Computed values

[GGA-PBEsol] monoclinic Hf2SnPbO8 (C2): bulk modulus = 190 GPa
[GGA-PBEsol] tetragonal ordered HgS0.8Se0.2 (I4/mmm): lowest optical phonon at the zone centre (negative if imaginary) = 29.62 cm⁻¹
[GGA-PBEsol] monoclinic Mg2CoZnCu2 (C2/m): longitudinal speed of sound in a polycrystal = 5.504 km/s, transverse speed of sound in a polycrystal = 2.989 km/s, elastic Debye temperature = 413.1 K
[DD-r2SCANH] cubic Pb2AlTaO6 (Fm-3m): calculated band gap = 4.18 eV
[GAM] orthorhombic AlHBr (Immm) (remark: doubtful: it relaxed to a cell whose proportions differ from the given one's by over 8%): volume = 31.2 Å³/atom
[GGA-PBEsol] trigonal GaAl2N2P (P3m1), -2.25% [11-20] uniaxial strain, lateral dimensions fixed (remark: doubtful): Drude plasma energy (mean over directions) = 2.611 eV
[HSE06 hybrid DFT] delafossite CuInO2 (R-3m), -1.5% uniaxial strain along [11-20]: calculated smallest direct gap = 2.651 eV, energy relative to the unstrained cell = 1.473 meV/atom, uniaxial stress, positive in tension = -2.308 GPa
[SevenNet-l3i5 (machine-learned potential)] rhombohedral Ta4Mo (R-3m): elastic constant C44 = 30.52 GPa, Poisson's ratio (Hill average) = 0.434, longitudinal speed of sound in a polycrystal = 4.011 km/s, transverse speed of sound in a polycrystal = 1.365 km/s, elastic Debye temperature = 177.2 K
[r2SCAN meta-GGA] rhombohedral NaIrF6 (R-3), +3% [1-100] uniaxial strain, lateral dimensions fixed: magnetic moment = 0.25 μB/atom
[r2SCAN+D3(BJ)] monoclinic In2Ga4Te3SSe2 (Cm): hole mass (harmonic mean over directions) = 0.762 m_e, highest zone-centre vibration of the computed cell = 299.3 cm⁻¹, energy of mixing from InGa2Te2Se and InGa2S2Se in the Cm structure = 17.29 meV/atom
[r2SCAN meta-GGA] CaIn2PbI3Br3 (P1): mean electronic relative permittivity = 4.388, long-wavelength refractive index (mean over directions) = 2.095
[optB88-vdW] LuMn2O6 (P-31m): formation energy = -2.42 eV/atom